{"formula": "Na3AgSn2O6", "sg": "C2/m", "xc": "r²SCAN", "direction-averaged phonon thermal conductivity of the isotopically pure crystal at 300 K from the Boltzmann transport equation with r2SCAN [W/m·K]": 2.73, "proportion of heat-carrying phonon scattering due to four-phonon interactions in an r2SCAN BTE calculation at 300 K [%]": 20}
{"formula": "TlCuHfS3", "sg": "Cmcm", "xc": "r²SCAN", "direction-averaged phonon thermal conductivity of the isotopically pure crystal at 300 K from the Boltzmann transport equation with r2SCAN [W/m·K]": 1.59, "proportion of heat-carrying phonon scattering due to four-phonon interactions in an r2SCAN BTE calculation at 300 K [%]": 21}